{"formula": "gas-phase reaction BiH2(OSiMe3) → BiH + SiMe3(OH)", "xc": "transition-state theory on ωB97M(2)//PBE0-D3(BJ)", "remark": "not checked against measurements; the products need a change of spin", "log10 of the first-order rate coefficient at the high-pressure limit, in s⁻¹, at 200 °C": -4.4, "log10 of the first-order rate coefficient at the high-pressure limit, in s⁻¹, at 300 °C": -1.3, "log10 of the first-order rate coefficient at the high-pressure limit, in s⁻¹, at 400 °C": 0.9}
{"formula": "gas-phase reaction SiH3(tBu) → SiH4 + Me2C=CH2", "xc": "transition-state theory on CCSD(T)//PBE0-D3(BJ)", "remark": "not checked against measurements", "log10 of the first-order rate coefficient at the high-pressure limit, in s⁻¹, at 200 °C": -27.1, "log10 of the first-order rate coefficient at the high-pressure limit, in s⁻¹, at 300 °C": -20.0, "log10 of the first-order rate coefficient at the high-pressure limit, in s⁻¹, at 400 °C": -15.0}
{"formula": "gas-phase reaction WO2HF → WO2 + HF", "xc": "transition-state theory on ωB97M-V//PBE0-D3(BJ)", "remark": "not checked against measurements; the saddle lies below the separated products; spin-contaminated; the program warned about an electronic state", "log10 of the first-order rate coefficient at the high-pressure limit, in s⁻¹, at 200 °C": -24.2, "log10 of the first-order rate coefficient at the high-pressure limit, in s⁻¹, at 300 °C": -17.1, "log10 of the first-order rate coefficient at the high-pressure limit, in s⁻¹, at 400 °C": -12.0}
{"formula": "the gas-phase reaction SnH2 → Sn + H2", "xc": "transition-state theory on CCSD(T)//ωB97M-V", "remark": "not checked against measurements; the products need a change of spin", "log10 of the first-order rate coefficient at the high-pressure limit, in s⁻¹, at 200 °C": -1.4, "log10 of the first-order rate coefficient at the high-pressure limit, in s⁻¹, at 300 °C": 1.1, "log10 of the first-order rate coefficient at the high-pressure limit, in s⁻¹, at 400 °C": 2.9}
{"formula": "gas-phase reaction Ta(iBu)F4 → TaHF4 + Me2C=CH2", "xc": "transition-state theory on ωB97M-V//PBE0-D3(BJ)", "remark": "not checked against measurements; the saddle lies below the separated products", "log10 of the first-order rate coefficient at the high-pressure limit, in s⁻¹, at 200 °C": -0.2, "log10 of the first-order rate coefficient at the high-pressure limit, in s⁻¹, at 300 °C": 2.1, "log10 of the first-order rate coefficient at the high-pressure limit, in s⁻¹, at 400 °C": 3.7}
{"formula": "gas-phase reaction GaMe2(vinyl) → GaHMe2 + C2H2", "xc": "transition-state theory on r2SCAN-D4//PBE0-D3(BJ)", "remark": "not checked against measurements", "log10 of the first-order rate coefficient at the high-pressure limit, in s⁻¹, at 200 °C": -9.8, "log10 of the first-order rate coefficient at the high-pressure limit, in s⁻¹, at 300 °C": -5.7, "log10 of the first-order rate coefficient at the high-pressure limit, in s⁻¹, at 400 °C": -2.9}
{"formula": "gas-phase reaction SnMe3(NHMe) → SnHMe3 + HN=CH2", "xc": "transition-state theory on ωB97M-V//PBE0-D3(BJ)", "remark": "not checked against measurements", "log10 of the first-order rate coefficient at the high-pressure limit, in s⁻¹, at 200 °C": -15.9, "log10 of the first-order rate coefficient at the high-pressure limit, in s⁻¹, at 300 °C": -10.9, "log10 of the first-order rate coefficient at the high-pressure limit, in s⁻¹, at 400 °C": -7.3}
{"formula": "gas-phase reaction P(OEt)3 → P(OH)(OEt)2 + C2H4", "xc": "transition-state theory on ωB97M(2)//PBE0-D3(BJ)", "remark": "not checked against measurements", "log10 of the first-order rate coefficient at the high-pressure limit, in s⁻¹, at 200 °C": -14.7, "log10 of the first-order rate coefficient at the high-pressure limit, in s⁻¹, at 300 °C": -9.8, "log10 of the first-order rate coefficient at the high-pressure limit, in s⁻¹, at 400 °C": -6.3}
{"formula": "gas-phase reaction TaCl4(NHMe) → TaHCl4 + HN=CH2", "xc": "transition-state theory on r2SCAN-D4//PBE0-D3(BJ)", "remark": "not checked against measurements; the saddle lies below the separated products", "log10 of the first-order rate coefficient at the high-pressure limit, in s⁻¹, at 200 °C": -8.2, "log10 of the first-order rate coefficient at the high-pressure limit, in s⁻¹, at 300 °C": -4.5, "log10 of the first-order rate coefficient at the high-pressure limit, in s⁻¹, at 400 °C": -1.9}
{"formula": "the gas-phase reaction Hf(NEtMe)4 → Hf(NHMe)(NEtMe)3 + C2H4", "xc": "transition-state theory on ωB97M(2)//PBE0-D3(BJ)", "remark": "not checked against measurements", "log10 of the first-order rate coefficient at the high-pressure limit, in s⁻¹, at 200 °C": -17.8, "log10 of the first-order rate coefficient at the high-pressure limit, in s⁻¹, at 300 °C": -12.4, "log10 of the first-order rate coefficient at the high-pressure limit, in s⁻¹, at 400 °C": -8.6}
{"formula": "gas-phase reaction SbH2(vinyl) → SbH3 + C2H2", "xc": "transition-state theory on r2SCAN-D4//PBE0-D3(BJ)", "remark": "not checked against measurements; the program warned about an electronic state", "log10 of the first-order rate coefficient at the high-pressure limit, in s⁻¹, at 200 °C": -17.5, "log10 of the first-order rate coefficient at the high-pressure limit, in s⁻¹, at 300 °C": -12.0, "log10 of the first-order rate coefficient at the high-pressure limit, in s⁻¹, at 400 °C": -8.0}
{"formula": "gas-phase reaction LaEt3 → LaHEt2 + C2H4", "xc": "transition-state theory on r2SCAN-D4//PBE0-D3(BJ)", "remark": "not checked against measurements; the saddle lies below the separated products", "log10 of the first-order rate coefficient at the high-pressure limit, in s⁻¹, at 200 °C": 3.8, "log10 of the first-order rate coefficient at the high-pressure limit, in s⁻¹, at 300 °C": 5.5, "log10 of the first-order rate coefficient at the high-pressure limit, in s⁻¹, at 400 °C": 6.8}
{"formula": "gas-phase reaction GaH2(tBu) → GaH + isobutane", "xc": "transition-state theory on r2SCAN-D4//ωB97M-V", "remark": "not checked against measurements", "log10 of the first-order rate coefficient at the high-pressure limit, in s⁻¹, at 200 °C": -9.1, "log10 of the first-order rate coefficient at the high-pressure limit, in s⁻¹, at 300 °C": -5.3, "log10 of the first-order rate coefficient at the high-pressure limit, in s⁻¹, at 400 °C": -2.5}
{"formula": "the gas-phase reaction TiCl3(O2CH) → TiHCl3 + CO2", "xc": "transition-state theory on PBE0-D3(BJ)", "remark": "not checked against measurements", "log10 of the first-order rate coefficient at the high-pressure limit, in s⁻¹, at 200 °C": -3.3, "log10 of the first-order rate coefficient at the high-pressure limit, in s⁻¹, at 300 °C": -0.4, "log10 of the first-order rate coefficient at the high-pressure limit, in s⁻¹, at 400 °C": 1.7}
{"formula": "gas-phase reaction Mo(OiPr)6 → MoH(OiPr)5 + Me2CO", "xc": "transition-state theory on r2SCAN-D4//PBE0-D3(BJ)", "remark": "not checked against measurements", "log10 of the first-order rate coefficient at the high-pressure limit, in s⁻¹, at 200 °C": -7.5, "log10 of the first-order rate coefficient at the high-pressure limit, in s⁻¹, at 300 °C": -3.9, "log10 of the first-order rate coefficient at the high-pressure limit, in s⁻¹, at 400 °C": -1.4}
{"formula": "the gas-phase reaction TiCl3(OtBu) → TiCl3(OH) + Me2C=CH2", "xc": "transition-state theory on ωB97M(2)//PBE0-D3(BJ)", "remark": "not checked against measurements", "log10 of the first-order rate coefficient at the high-pressure limit, in s⁻¹, at 200 °C": -3.5, "log10 of the first-order rate coefficient at the high-pressure limit, in s⁻¹, at 300 °C": -0.5, "log10 of the first-order rate coefficient at the high-pressure limit, in s⁻¹, at 400 °C": 1.7}